First-principles data

Q: What does LDA give for neutral antisite selenium on the sulfur sublattice in Rb2As2SSe3 in P1 (32-atom cell, μi = μi(pure element)) (remark: doubtful: it includes the strain energy of another functional's geometry)?
A: The E_f is 0.28 eV.

Q: What does SevenNet-l3i5 (machine-learned potential) give for a substitutional boron impurity at the oxygen site in SrLa2AlO in P2/m (site fraction 1/6)?
A: The energy of substitution is 7.04 eV.

Q: What does PBEsol give for the (11-20) surface of BaNiCu2 in R3m (10.4 Å film)?
A: The electronic density of states near the Fermi level (within about 0.2 eV) is 0.555 states/eV per atom.

Task: estimate the LDA result for a neutral calcium vacancy in matlockite-type calcium hydride chloride (48-atom cell, μi = μi(pure element)) (remark: doubtful: it includes the strain energy of another functional's geometry).
Answer: E_f 7.85 eV

Task: estimate the HSE06 result for a substitutional mercury impurity at the gallium site (site 4 of 6) in Ga3AlN3As in Pm (site fraction 1/12) (remark: doubtful).
Answer: energy of substitution 1.46 eV

Task: estimate the PBEsol result for neutral antisite antimony on the niobium sublattice in A15 Nb3Sb (32-atom host supercell, Sb-rich regime).
Answer: E_f 1.64 eV

Task: estimate the r2SCAN result for Ni8Zn5HgGe2 in Cmmm.
Answer: reflectance at 589 nm 52.55 %, RI at 589 nm 2.079, optical constant k at λ = 589 nm 2.836, RI at 193 nm 1.396 and optical constant k at λ = 193 nm 2.357

Task: estimate the PBEsol result for Ag2Cu7 in R-3.
Answer: electronic density of states near the Fermi level (within about 0.2 eV) 0.298 states/eV per atom, shear modulus (VRH average) 46.66 GPa, Young's modulus E in the Hill approximation 127.0 GPa, elastic tensor component C11 227.1 GPa, elastic tensor component C12 122.9 GPa and elastic tensor component C13 105.3 GPa

Task: estimate the HSE06 result for the (0 1 0) surface of Ge2SeTe in Cm (8.1 Å thick film).
Answer: electron affinity 3.95 eV

Task: estimate the v2-sregTM result for the (0001) surface of Fe2Co2Ge in R-3m (12.4 Å thick film).
Answer: electronic density of states near the Fermi level (within about 0.2 eV) 0.545 states/eV per atom, spin polarisation in the vicinity of the Fermi level -24.11 % and max. atomic spin moment ms 2.959 Bohr magnetons

Task: estimate the r2SCAN result for the (1 0 0) surface of PuMn2Si2 in I4/mmm (3.8 Å thick film) (remark: doubtful).
Answer: magnetic moment 0.16 Bohr magnetons per atom

Task: estimate the MS-B86bl result for a 2D sheet of SnPtO4.
Answer: E_vac − E_VBM 7.19 eV